Simulation summary

intermetallic VCrIr₃Ni₃ [#187]
functional: MACE-MPA-0 (machine-learned potential)
mean atomic volume: 12.7 Å^3/atom